Simulation summary

YSbOS2 (P4/nmm) by r2SCAN+D3(BJ) (remark: without LO-TO splitting) => highest Γ-point phonon frequency 548 cm^-1